Ca2Pt4SnGe3 [P-4m2] | r²SCAN | EFG tensor eigenvalue Vzz for Ca 0.95 ×10²¹ V/m² | EFG asymmetry parameter η at the Ca site 0.21 | magnitude of the Ca quadrupole coupling constant 0.936 MHz | frequency of the uppermost Ca NQR line 0.200 MHz | EFG tensor eigenvalue Vzz for Sn -14.3 ×10²¹ V/m² | EFG asymmetry parameter η at the Sn site 0.00